{"formula": "thermal ALD of TaSi₂ on its own Si-terminated (101̄2) face with Ta(N(CH₃)₂)5 in the first half-cycle and SiH₂I₂ in the second", "case": "doses: 10 Pa for 2 s then 100 Pa for 10 s, with 5 s purges", "xc": "a mean-field microkinetic model on RPBE//rev-vdW-DF2 (worse than guessing on published processes)", "remark": "this model missed its lab check; the model has no sink for the precursor's carbon, so any that stays limits growth; saturation is unsure, as dense layers rebuild the surface; no growth of TaSi2; that may be false, as this functional puts deposition too far uphill", "net Si growth per cycle (100 °C) [atoms/nm²]": 0.00, "net Ta growth per cycle (100 °C) [atoms/nm²]": 0.00, "net Si growth per cycle (200 °C) [atoms/nm²]": 0.00, "net Ta growth per cycle (200 °C) [atoms/nm²]": 0.00, "net Si growth per cycle (300 °C) [atoms/nm²]": 0.00, "net Ta growth per cycle (300 °C) [atoms/nm²]": 0.00}
{"formula": "thermal ALD of WSi2 on Si-terminated tetragonal WSi2(112) from WO2Cl2, then Si2H6", "case": "doses: 10 Pa for 2 s then 100 Pa for 10 s, with 5 s purges", "xc": "a mean-field microkinetic model on rev-vdW-DF2 (worse than guessing on published processes)", "remark": "this model missed its lab check; some by-products' volatility is assumed; saturation is unsure, as dense layers rebuild the surface; no growth of WSi2, with solid SiO2 favoured; that may be false, as this functional puts deposition too far uphill; not yet steady", "net Si growth per cycle (100 °C) [atoms/nm²]": 0.014, "net W growth per cycle (100 °C) [atoms/nm²]": 0.0068, "net Si growth per cycle (200 °C) [atoms/nm²]": 0.00, "net W growth per cycle (200 °C) [atoms/nm²]": 0.00}
{"formula": "thermal ALD of TiSi2 on Si-terminated C54-TiSi2(111) from Ti(CH3)2Cp2, then Si2H6", "case": "doses: 10 Pa for 2 s then 100 Pa for 10 s, with 5 s purges", "xc": "a mean-field microkinetic model on RPBE//rev-vdW-DF2 (worse than guessing on published processes)", "remark": "this model missed its lab check; the model has no sink for the precursor's carbon, so any that stays limits growth; saturation is unsure, as dense layers rebuild the surface; no growth of TiSi2; that may be false, as this functional puts deposition too far uphill", "net Si growth per cycle (100 °C) [atoms/nm²]": 0.00, "net Ti growth per cycle (100 °C) [atoms/nm²]": 0.00, "net Si growth per cycle (200 °C) [atoms/nm²]": 0.00, "net Ti growth per cycle (200 °C) [atoms/nm²]": 0.00, "net Si growth per cycle (300 °C) [atoms/nm²]": 0.00, "net Ti growth per cycle (300 °C) [atoms/nm²]": 0.00}